[PET-MAD-S 1.6 (machine-learned potential)] Po3Se (Im-3m, #229): VRH shear modulus G = 8.37 GPa, Hill Young's modulus EH = 23.82 GPa, maximum phonon frequency at Γ (simulation cell) = 96.45 cm-1, mixing enthalpy (reference states: Po and Se, both in space group Pm-3m) = 7.435 meV atom⁻¹, Voigt-Reuss-Hill Poisson ratio ν_VRH = 0.424, aggregate compressional wave velocity VP = 2.677 km/s